First-principles data

Crystal & Functional & Remark & Adsorption energy (negative values indicate binding) [eV] & Formation energy w.r.t. W(s) + HBr(g) + H₂(g) [eV] \\
\hline
WBr₅* on W(110) & rev-vdW-DF2 & this method missed its lab check; some starts fell apart, so it may be short-lived & -6.15 & -7.07 \\